DFT results

1. NpPd3 (space group No. 221): PBEsol a-axis length 4.076 Å, density 13.64 g cm⁻³, mean NN distance 2.882 Å [measured: a = 4.095 Å (AuCu3 type)]
2. In3Ga2AsSb4 (space group R3m): r²SCAN a-axis length 4.455 Å, cell parameter along the c axis 54.67 Å, density 5.546 g cm⁻³, mean NN distance 2.668 Å, shortest bond length from As to its first coordination sphere 2.463 Å, d_max from As to its first coordination shell 2.700 Å
3. Co2Ag2Ir3 (space group Cm), +1.6% biaxial strain in the (001) plane: PBEsol a-axis length 9.331 Å, b-axis lattice constant 2.736 Å, cell parameter along the c axis 7.673 Å, density 15.43 g cm⁻³, mean NN distance 2.548 Å, shortest bond length from Ir to its first coordination sphere 2.509 Å
4. Sn6S2PoTe3 (space group No. 12), +2.25% strain applied along the [010] axis: r²SCAN a-axis length 7.521 Å, b-axis lattice constant 13.79 Å, cell parameter along the c axis 7.589 Å, density 6.177 g cm⁻³, mean NN distance 2.920 Å, shortest bond length from Po to its first coordination sphere 3.198 Å
5. YLu3Cu4C4 (space group No. 42): r²SCAN a-axis length 7.432 Å, b-axis lattice constant 7.433 Å, cell parameter along the c axis 13.07 Å, density 8.429 g cm⁻³, mean NN distance 2.060 Å
6. SnGe (space group No. 12), (010) in-plane biaxial strain of -1.2%: r²SCAN a-axis length 6.140 Å, b-axis lattice constant 5.637 Å, cell parameter along the c axis 6.102 Å, density 6.990 g cm⁻³, mean NN distance 2.713 Å, shortest bond length from Ge to its first coordination sphere 2.570 Å
7. GaAl3PAs3 (space group P3m1): r²SCAN a-axis length 3.967 Å, cell parameter along the c axis 13.05 Å, density 3.795 g cm⁻³, mean NN distance 2.422 Å
8. Hf3TiSe8 (space group R-3m): r2SCAN+D3(BJ) a-axis length 7.402 Å, cell parameter along the c axis 18.92 Å, density 6.742 g cm⁻³, mean NN distance 2.613 Å, shortest bond length from Hf to its first coordination sphere 2.652 Å, d_max from Hf to its first coordination shell 2.654 Å
9. Ni2Ge (space group P-62m), +2% biaxial strain in the (0001) plane: r²SCAN a-axis length 6.610 Å, cell parameter along the c axis 2.804 Å, density 8.922 g cm⁻³, mean NN distance 2.392 Å, shortest bond length from Ge to its first coordination sphere 2.352 Å, d_max from Ge to its first coordination shell 2.513 Å
10. WSn2 (space group No. 70): r²SCAN a-axis length 5.528 Å, b-axis lattice constant 9.577 Å, cell parameter along the c axis 18.94 Å, density 11.16 g cm⁻³, mean NN distance 2.827 Å
11. Ti8CdCu3 (space group No. 12), -1.2% strain applied along the [001] axis: r²SCAN a-axis length 8.412 Å, b-axis lattice constant 8.402 Å, cell parameter along the c axis 5.810 Å, density 5.940 g cm⁻³, mean NN distance 2.720 Å, shortest bond length from Ti to its first coordination sphere 2.679 Å
12. K2NaLiPbO4 (space group No. 8): r²SCAN a-axis length 13.05 Å, b-axis lattice constant 3.455 Å, cell parameter along the c axis 6.504 Å, density 4.641 g cm⁻³, mean NN distance 2.191 Å, conventional-cell β 112.3 °
13. Zr2CoGe2 (space group No. 12), under 20 GPa: r²SCAN a-axis length 9.575 Å, b-axis lattice constant 3.830 Å, cell parameter along the c axis 9.278 Å, density 8.499 g cm⁻³, mean NN distance 2.427 Å, shortest bond length from Co to its first coordination sphere 2.237 Å
14. ZnSnGePAs (space group No. 1), (001) in-plane biaxial strain of -1%: r²SCAN a-axis length 3.911 Å, b-axis lattice constant 4.762 Å, cell parameter along the c axis 6.273 Å, density 5.567 g cm⁻³, mean NN distance 2.447 Å, shortest bond length from Sn to its first coordination sphere 2.578 Å
15. CaIrIn2 (space group Cmcm): r²SCAN a-axis length 4.255 Å, b-axis lattice constant 10.52 Å, cell parameter along the c axis 8.032 Å, density 8.534 g cm⁻³, mean NN distance 2.820 Å
16. Ni4V2Ge5 (space group No. 72), +2% strain applied along the [100] axis: r²SCAN a-axis length 7.121 Å, b-axis lattice constant 16.90 Å, cell parameter along the c axis 5.021 Å, density 7.693 g cm⁻³, mean NN distance 2.395 Å, shortest bond length from Ge to its first coordination sphere 2.331 Å
17. Ru2CuAl6 (space group No. 12), +1.2% strain applied along the [100] axis: r²SCAN a-axis length 9.057 Å, b-axis lattice constant 3.126 Å, cell parameter along the c axis 9.386 Å, density 5.700 g cm⁻³, mean NN distance 2.573 Å, shortest bond length from Al to its first coordination sphere 2.552 Å
18. rock-salt KBr: PBEsol a-axis length 6.556 Å, density 2.805 g cm⁻³, mean NN distance 3.278 Å, shortest bond length from Br to its first coordination sphere 3.278 Å, d_max from Br to its first coordination shell 3.278 Å [measured: a = 6.59 Å (298 K), density 2.76 g/cm³ (single crystal, 300 K)]
19. Sn2ZrS4Te2 (space group P-3m1), -0.75% uniaxial strain along [11-20]: r2SCAN+rVV10 a-axis length 3.795 Å, cell parameter along the c axis 18.82 Å, density 5.062 g cm⁻³, mean NN distance 2.665 Å, shortest bond length from S to its first coordination sphere 2.592 Å, d_max from S to its first coordination shell 2.623 Å
20. Ta2W3CrN6 (space group No. 12): r²SCAN a-axis length 14.76 Å, b-axis lattice constant 2.857 Å, cell parameter along the c axis 5.721 Å, density 14.45 g cm⁻³, mean NN distance 2.150 Å, conventional-cell β 90.04 °
21. Cu3O2 (space group No. 166): PBEsol a-axis length 5.818 Å, cell parameter along the c axis 6.302 Å, density 6.003 g cm⁻³, mean NN distance 1.809 Å
22. CaMgY2O8 (space group No. 8): r²SCAN a-axis length 13.65 Å, b-axis lattice constant 3.672 Å, cell parameter along the c axis 6.567 Å, density 3.997 g cm⁻³, mean NN distance 1.886 Å, conventional-cell β 110.9 °
23. V7Mo2 (space group C2/m), at 2 GPa: r²SCAN a-axis length 9.484 Å, b-axis lattice constant 3.019 Å, cell parameter along the c axis 9.044 Å, density 7.402 g cm⁻³, mean NN distance 2.583 Å, shortest bond length from V to its first coordination sphere 2.570 Å
24. SrTaH7 (space group No. 11), under 12 GPa: HSE06 a-axis length 3.586 Å, b-axis lattice constant 6.404 Å, cell parameter along the c axis 6.526 Å, density 6.130 g cm⁻³, mean NN distance 1.829 Å, shortest bond length from Ta to its first coordination sphere 1.734 Å
25. Au2CuAgIn4Te8 (space group No. 38): r²SCAN a-axis length 9.025 Å, b-axis lattice constant 9.040 Å, cell parameter along the c axis 12.83 Å, density 6.491 g cm⁻³, mean NN distance 2.717 Å, shortest bond length from Ag to its first coordination sphere 2.758 Å
26. Hf2FePtSb2 (space group I-42d), -2.4% biaxial strain in the (001) plane: HSE06 a-axis length 6.052 Å, cell parameter along the c axis 12.50 Å, density 12.35 g cm⁻³, mean NN distance 2.616 Å, shortest bond length from Hf to its first coordination sphere 2.607 Å, d_max from Hf to its first coordination shell 3.196 Å
27. Hf4GaO8 (space group No. 216): r²SCAN a-axis length 9.204 Å, density 7.766 g cm⁻³, mean NN distance 2.137 Å, shortest bond length from O to its first coordination sphere 2.111 Å, d_max from O to its first coordination shell 2.339 Å
28. HfZrV6Ge4 (space group No. 38), (001) in-plane biaxial strain of +1.2%: r²SCAN a-axis length 5.185 Å, b-axis lattice constant 5.180 Å, cell parameter along the c axis 13.96 Å, density 7.673 g cm⁻³, mean NN distance 2.607 Å, shortest bond length from V to its first coordination sphere 2.579 Å
29. Co3Ni3Ge2Si4 (space group No. 6): r²SCAN a-axis length 5.640 Å, b-axis lattice constant 3.225 Å, cell parameter along the c axis 7.732 Å, density 7.233 g cm⁻³, mean NN distance 2.313 Å, conventional-cell β 94.80 °
30. Sb2CrO2S3 (space group No. 139), NM calculation: PBEsol a-axis length 3.572 Å, cell parameter along the c axis 19.28 Å, density 5.721 g cm⁻³, mean NN distance 2.245 Å
31. Ca2RuO4 (space group No. 64), under 8 GPa: r²SCAN a-axis length 12.39 Å, b-axis lattice constant 5.191 Å, cell parameter along the c axis 5.193 Å, density 4.876 g cm⁻³, mean NN distance 2.042 Å
32. C2H8MnN2O4Te2 (space group P21/c), at 8 GPa: r2SCAN+rVV10 a-axis length 7.116 Å, b-axis lattice constant 9.550 Å, cell parameter along the c axis 6.056 Å, density 3.585 g cm⁻³, mean NN distance 1.181 Å, mean Mn-site bond distance (CN = 6) 2.149 Å